crystal & system & functional & remark & result \\
\hline
single H atom on the Ir(111) surface bearing 2.5 MeC(NMe)2 per nm² & 1.61 nm² cell, Me-amd: N,N'-dimethylacetamidinate & optB88-vdW//rev-vdW-DF2 & the same calculation in rev-vdW-DF2 missed its lab check on clean surfaces & formation energy referenced to gas-phase H$_{2}$ -0.46 eV \\
CH$_{2}$ on the θ-CuAl$_{2}$(101) surface terminated by Al and Cu & - & r²SCAN+rVV10//rev-vdW-DF2 & the same calculation in rev-vdW-DF2 missed its lab check & formation energy w.r.t. CH$_{4}$(g) + H$_{2}$(g) 1.07 eV \\
adsorbed NH$_{2}$ on Ru(0001) with preadsorbed Cl at 6.9 atoms/nm² & slab area 1.02 × 10⁻¹⁴ cm² per cell & optB88-vdW//rev-vdW-DF2 & the same calculation in rev-vdW-DF2 missed its lab check on clean surfaces & formation energy w.r.t. NH$_{3}$(g) + H$_{2}$(g) -0.17 eV; ΔE$_{ads}$ relative to the clean surface (positive = weaker adsorption) 0.56 eV \\
Rh(C2H4)2Cp adsorbed on Rh(211) precovered with 7.9 O per nm² & slab area 1.78 × 10⁻¹⁴ cm² per cell & optB88-vdW//rev-vdW-DF2 & the same calculation in rev-vdW-DF2 missed its lab check on clean surfaces & formation energy (against Rh(C2H4)2Cp(g)) -1.06 eV; ΔE$_{ads}$ relative to the clean surface (positive = weaker adsorption) 1.85 eV \\
COOH on the (321) surface of molybdenum precovered with 3.6 N(CH$_{3}$)$_{2}$ species per nm² & slab area 1.11 × 10⁻¹⁴ cm² per cell & rev-vdW-DF2 & this method missed its lab check on clean surfaces & formation energy relative to H$_{2}$O(g), CH$_{4}$(g) and H$_{2}$(g) 0.47 eV; ΔE$_{ads}$ relative to the clean surface (positive = weaker adsorption) 0.10 eV \\
Al(iPr-amd)Cl adsorbed on Al-terminated NiAl(100) & iPr-amd: N,N'-diisopropylacetamidinate & rev-vdW-DF2 & this method missed its lab check & E$_{form}$ (ref. Al(s), CH$_{4}$(g), NH$_{3}$(g), HCl(g), H$_{2}$(g)) 2.01 eV \\
silicon vacancy near the interface of SiO$_{2}$ with the two polar faces of 4H-SiC in model 3 & 0.6 Å into the 4H-SiC from interface 1, the Si face, (0001), of 4H-SiC against SiO2, at a site bonded to 3 C + 1 O, Fermi level at the VBM of 4H-SiC, against Si & r2SCAN & one site in one model; the defect moves or rebonds away from this site; includes a wider rearrangement of the stack; its rebonding leaves an atom further out short of a bond; not checked against measurements & E^f (q = +2) 4.88 eV \\